First-principles data

1. Fe3Co7 (Amm2), +2% biaxial strain in the (001) plane: PBEsol (remark: doubtful) elastic strain energy 7.712 meV/atom
2. GeSc2Te4 (I-4m2), at p = 3 GPa: PBEsol calculated band gap 0.00 eV
3. LuNbO4 (P-4m2): PBE lattice parameter a 3.574 Å, lattice constant c 5.414 Å, mass per unit volume 7.969 g cm⁻³, mean nearest-neighbor separation 2.076 Å
4. Hg5S4Te (I-4m2), +2% biaxial strain in the (100) plane: LDA calculated band gap 0.00 eV